Simulation summary

monoclinic Cs3La2PuSe6 (space group #12); r2SCAN+rVV10; V/N 35 A^3/atom
monoclinic AgAs2MnO7 (space group #5); r2SCAN+U; elastic stiffness constant C44 21.5 GPa; elastic stiffness constant C55 65.7 GPa; elastic stiffness constant C66 15.3 GPa; elastic stiffness constant C15 -8.0 GPa; elastic stiffness constant C25 27.0 GPa; elastic stiffness constant C35 13.5 GPa
orthorhombic CsHgSbTe3 (space group #36); hybrid DFT (HSE06); theoretical E_gap 0.7 eV
orthorhombic MoNi3Ti4 (space group #47); DFT (r2SCAN); principal EFG component Vzz at the Mo site -9.08 ×10²¹ V/m²; electric field gradient asymmetry η at the molybdenum nucleus 0.38; magnitude of the Mo quadrupole coupling constant 4.83 MHz; maximum molybdenum nuclear quadrupole resonance (NQR) frequency 1.41 MHz
HfCoRuIn (space group F-43m); DFT (r2SCAN); electronic DOS at the Fermi energy 0.14 per eV per atom
orthorhombic BaGa2Sn (space group #62); DFT (r2SCAN); average volume of barium atoms by Bader partitioning 28.6 Å^3; average volume of gallium atoms by Bader partitioning 24.8 Å^3; average volume of tin atoms by Bader partitioning 31.1 Å^3
tetragonal GeIrLi (space group #129); DFT (r2SCAN); magnitude of the Ge quadrupole coupling constant 18.1 MHz; maximum germanium nuclear quadrupole resonance (NQR) frequency 3.02 MHz
monoclinic F8Li2Pu (space group #12); DFT (r2SCAN); formation energy from the elements -3.0 eV atom⁻¹
Y8Pd2Pt (space group C2/m); DFT (r2SCAN); net μ_spin (SOC) 0.61 μB per formula unit
rhombohedral O2RbYb (space group #166); DFT (r2SCAN); Pugh ratio (K/G) 1.67; longitudinal speed of sound 4.72 km s⁻¹; transverse sound velocity 2.72 km s⁻¹; average acoustic velocity 3.02 km s⁻¹; θ_Debye 354 K; κph,min 0.87 W/mK
tetragonal CoFeSc6 (space group #139); DFT (r2SCAN); reflectance at 450 nm 49 %; reflectance at 550 nm 46 %; reflectance at 633 nm 46 %; reflectance at 650 nm 48 %
SrAuSn (space group C2/m); DFT (r2SCAN); gold 5d occupation number per atom 9.7; Au 5d-band center vs. EF (occupied states) -4.56 eV; tin 5s occupation number per atom 1.7; Sn 5s-band center vs. EF (occupied states) -7.24 eV; tin 5p occupation number per atom 3.3; Sn 5p-band center vs. EF (occupied states) -2.44 eV